DFT results

| crystal | space group | system | method | result | expt. |
|---|---|---|---|---|---|
| ErOs2Si2 (erbium osmium silicide) | #139 | - | GGA-PBEsol | N(E) within ~0.2 eV of EF 1.972 states/eV per atom; spin polarization ratio near the Fermi energy -68.47 %; highest spin moment of any atom 2.606 μB | ordered moment 8.24 μB (for Er) |
| MnCo2Al intermetallic | - | slab model of the (110) surface, ca. 10 Å thick | r2SCAN meta-GGA | N(E) within ~0.2 eV of EF 0.531 states/eV per atom; spin polarization ratio near the Fermi energy -4.87 %; highest spin moment of any atom 3.477 μB | - |
| LaPtPdIn | P-6m2 | (11-20) surface, 6.9 Å film | r2SCAN meta-GGA | N(E) within ~0.2 eV of EF 0.535 states/eV per atom | - |
| YScAu2Ga2 intermetallic | - | slab model of the (11-20) surface, ~9 Å thick, outermost Au replaced by Cu | HSE06 hybrid DFT | N(E) within ~0.2 eV of EF 0.351 states/eV per atom | - |